crystal & symmetry & system & method & remark & result \\
\hline
zinc metasilicate & R32 & neutral missing Si atom (v(Si)), supercell of 40 atoms & r2SCAN & - & net spin moment of the cell 4 μB; largest spin moment on one atom 0.423 μB \\
TaNb2Mo3 & Amm2 & (010) surface, 9.6 Å film & r2SCAN & - & density of states within about 0.2 eV of the Fermi level 0.978 states/eV per atom \\
lanthanum copper oxide (LaCuO3) & Pbcm & (010) surface, slab thickness = 19.0 Å & WC & - & electron affinity 4.2 eV \\
TaCo6Al5 intermetallic & Cmmm & - & EAM (force field) & - & volume 13 Å³/atom \\
Pb3Sn2Se4Te & R3m & (11-20) surface, slab thickness = 8.6 Å & LDA & - & electron affinity 4.0 eV \\
Zr6PdSe2 & - & (10-10) film, about 13 Å thick (on the ordered crystal's own axes), with Sn for the outermost Zr & PBEsol & - & work function 4.3 eV \\
FePtNi2 intermetallic & I4/mmm & (100) surface, slab thickness = 3.6 Å & HSE06 & doubtful: the cells may be in different spin or electronic states, so their differences needn't come from the stated change & density of states within about 0.2 eV of the Fermi level 0.238 states/eV per atom; spin polarisation near the Fermi level 16.37 % \\
Cs2TlMnCl6 & - & (110) film, about 8 Å thick (on the ordered crystal's own axes), with Br for the outermost Cl & HSE06 & doubtful & calculated band gap 0.6 eV \\
Bi2OS2 & Cmme & P atom occupying a S lattice site (P(S)) (4-fold site), substitution level 1/12 & HSE06+D3(BJ) & doubtful: it includes the strain energy of another functional's geometry & substitution energy 2.1 eV \\
Zr2InAl & I-4m2 & Ti substituting for Zr (site 1 of 2), 1 in 18 & TM & doubtful: it includes the strain energy of another functional's geometry & substitution energy 0.3 eV \\
palladium nickel telluride (Pd2NiTe6) & P-31m & neutral missing Pd atom (v(Pd)), supercell of 27 atoms & r²SCAN+SOC & - & density of states within about 0.4 eV of the Fermi level 0.511 states/eV per atom \\
AlBiS2 & C2/m & Pb substituting for Al, 1 in 8 & PBEsol & doubtful & density of states within about 0.4 eV of the Fermi level 0.164 states/eV per atom \\
magnesium cadmium sulfide (MgCd2S3) & P3m1 & neutral missing S atom (v(S)) (next to 4 Cd), 24-atom cell, μi = μi(pure element) & PET-OMat-S (machine-learned potential) & - & formation energy 2.7 eV \\
Ga3N2P & I-4m2 & neutral Ga vacancy (next to 4 N), 30-atom cell, from the pure elements & PET-MAD-S 1.6 (machine-learned potential) & - & formation energy 4.9 eV \\
PbZnTe2 & R3m & - & HSE06+D3 & - & lattice constant a 4.346 Å; lattice constant c 25.82 Å; density 6.225 g/cm³; mean distance to the nearest neighbour 2.771 Å; mean spacing of the layers 8.606 Å \\
NbWSi3C5 & P3m1 & vanadium atom occupying a Nb lattice site, substitution level 1/4 & PET-OMat-S (machine-learned potential) & - & substitution energy -0.4 eV \\
CuZn3Ga & Cmcm & (010) surface, 23.0 Å film & optPBE-vdW & - & work function 4.3 eV \\
Ta5Co intermetallic & Cmmm & (100) surface, slab thickness = 9.1 Å & r2SCAN & - & mean distance to the nearest neighbour 2.685 Å; distance between the film's outermost nuclei 6.995 Å; shortest distance between two atoms 2.527 Å \\
Sc5Sb4S & I4/mmm & - & r2SCAN & - & formation energy -1.3 eV/atom \\
PbFAt & - & Ag atom occupying a Pb lattice site (Ag(Pb)) in a sheet, substitution level 1/8 & PBEsol & doubtful & net spin moment of the cell 0.123 μB; largest spin moment on one atom 0.021 μB \\
calcium zinc arsenide (CaZnAs) & C2/m & (110) surface, slab thickness = 11.6 Å & HSE06 & - & electron affinity 2.8 eV \\
Pb3CdSSe3 & P1 & Ga atom occupying a Cd lattice site (Ga(Cd)), substitution level 1/4 & HSE06 & doubtful: it includes the strain energy of another functional's geometry & substitution energy 0.9 eV \\
magnesium cadmium zinc selenide (MgCd2Zn3Se6) & Cm & neutral Zn-on-Cd antisite defect (Zn(Cd)) (site 1 of 2), 36-atom cell, μi = μi(pure element) & LDA & doubtful: it includes the strain energy of another functional's geometry & formation energy -0.2 eV \\
ordered Na0.8Li0.2I & Immm & (100) surface, slab thickness = 6.7 Å & optB88-vdW & - & electron affinity 2.2 eV \\